compound, space group, system, functional, remark, result
Si-on-C substitution near the SiO₂/4H-SiC interface in polar-face model 3, -, "5.8 Å into the 4H-SiC from interface 2, the C face, (000-1), of 4H-SiC against SiO2, at a site bonded to 4 Si", HISS, one site in one model; one charge is only metastable; the same calculation in HSE06 missed its lab check, +2/+1 CTL referenced to the 4H-SiC VBM -0.22 eV
NiAl, Pm-3m, "Y on Ni's site, rich limits set by the pure elements or spontaneous vacancies, ignoring other compounds", RPBE on r2SCAN geometries, not checked against measurements; may not be converged with the cell's size, "solution energy of Y under Ni-rich conditions, relative to bulk Y 3.52 eV; solution energy of Y under Al-rich conditions, relative to bulk Y 2.48 eV"